Cu₂CdSnTe₃Se in #8 by Boltzmann equation in r²SCAN+rVV10 -> coherence fraction κC/(κP + κC) at room temperature from r2SCAN BTE calculations 2.12 %, κL,max/κL,min at room temperature (r2SCAN, BTE) 1.22, lattice thermal conductivity along the least conductive direction at room temperature (BTE, r2SCAN) 3.71 W m⁻¹ K⁻¹, average relative linewidth ⟨Γ/ω⟩ at room temperature from the r2SCAN phonon Boltzmann equation 2.35 %, mean phonon thermal conductivity κph at room temperature calculated using r2SCAN with van der Waals corrections 4.22 W m⁻¹ K⁻¹
ordered CuIn₀.₅Al₀.₅S₂ in #82 by Boltzmann equation in r²SCAN -> coherence fraction κC/(κP + κC) at room temperature from r2SCAN BTE calculations 2.05 %, κL,max/κL,min at room temperature (r2SCAN, BTE) 1.10, lattice thermal conductivity along the least conductive direction at room temperature (BTE, r2SCAN) 5.88 W m⁻¹ K⁻¹, average relative linewidth ⟨Γ/ω⟩ at room temperature from the r2SCAN phonon Boltzmann equation 3.58 %, direction-averaged lattice contribution to the thermal conductivity at room temperature from Boltzmann transport theory at the r2SCAN level 6.29 W m⁻¹ K⁻¹
calcite-type aluminium orthoborate in #167 by Boltzmann equation in r²SCAN -> coherence fraction κC/(κP + κC) at room temperature from r2SCAN BTE calculations 1.04 %, κL,max/κL,min at room temperature (r2SCAN, BTE) 1.06, lattice thermal conductivity along the least conductive direction at room temperature (BTE, r2SCAN) 42.54 W m⁻¹ K⁻¹, average relative linewidth ⟨Γ/ω⟩ at room temperature from the r2SCAN phonon Boltzmann equation 0.55 %, orientationally averaged κ_lat at room temperature from r2SCAN 44.3 W m⁻¹ K⁻¹
ordered AgGaTe₀.₅Se₁.₅ in #5 by Boltzmann equation in r²SCAN -> coherence fraction κC/(κP + κC) at room temperature from r2SCAN BTE calculations 13.91 %, κL,max/κL,min at room temperature (r2SCAN, BTE) 1.19, lattice thermal conductivity along the least conductive direction at room temperature (BTE, r2SCAN) 0.75 W m⁻¹ K⁻¹, average relative linewidth ⟨Γ/ω⟩ at room temperature from the r2SCAN phonon Boltzmann equation 4.89 %, orientationally averaged κ_lat at room temperature from r2SCAN 0.803 W m⁻¹ K⁻¹
AlSiCN in #156 by Boltzmann equation in r²SCAN -> coherence fraction κC/(κP + κC) at room temperature from r2SCAN BTE calculations 0.02 %, κL,max/κL,min at room temperature (r2SCAN, BTE) 1.44, lattice thermal conductivity along the least conductive direction at room temperature (BTE, r2SCAN) 231.84 W m⁻¹ K⁻¹, average relative linewidth ⟨Γ/ω⟩ at room temperature from the r2SCAN phonon Boltzmann equation 0.19 %, orientationally averaged κ_lat at room temperature from r2SCAN 300.16 W m⁻¹ K⁻¹
MgZr₄O₉ in #12 by Boltzmann equation in r²SCAN -> coherence fraction κC/(κP + κC) at room temperature from r2SCAN BTE calculations 12.18 %, average relative linewidth ⟨Γ/ω⟩ at room temperature from the r2SCAN phonon Boltzmann equation 2.52 %, orientationally averaged κ_lat at room temperature from r2SCAN 6.52 W m⁻¹ K⁻¹
Mg2Al2Se5 in P-3m1 by Boltzmann equation in r²SCAN+rVV10 -> coherence fraction κC/(κP + κC) at room temperature from r2SCAN BTE calculations 1.97 %, r2SCAN+rVV10 anisotropy ratio (max/min) of the lattice thermal conductivity at room temperature 7.8, lattice thermal conductivity along the least conductive direction at room temperature (BTE, r2SCAN) 1.07 W m⁻¹ K⁻¹, mean relative phonon linewidth at room temperature (dispersion-corrected r2SCAN) 1.9 %, direction-averaged lattice contribution to the thermal conductivity at room temperature from Boltzmann transport theory at the r2SCAN level 5.93 W m⁻¹ K⁻¹
BaAs₂ in #7 by Boltzmann equation in r²SCAN+rVV10 -> coherence fraction κC/(κP + κC) at room temperature from r2SCAN BTE calculations 24.85 %, κL,max/κL,min at room temperature (r2SCAN, BTE) 1.45, lattice thermal conductivity along the least conductive direction at room temperature (BTE, r2SCAN) 0.51 W m⁻¹ K⁻¹, average relative linewidth ⟨Γ/ω⟩ at room temperature from the r2SCAN phonon Boltzmann equation 3.71 %, mean phonon thermal conductivity κph at room temperature calculated using r2SCAN with van der Waals corrections 0.60 W m⁻¹ K⁻¹